DFT results

When Sr₂ScGaO₅ (strontium scandium gallium oxide) (Cmc2₁) is calculated with r2SCAN shifted to the HSE06 gap, the static index of refraction (electronic only) is 1.88, the optical dielectric constant is 3.52, the index of refraction n for 589 nm light is 1.91, the long-wavelength birefringence is 0.045, the refractive-index anisotropy at 589 nm is 0.048 and the Abbe number V_d is 41.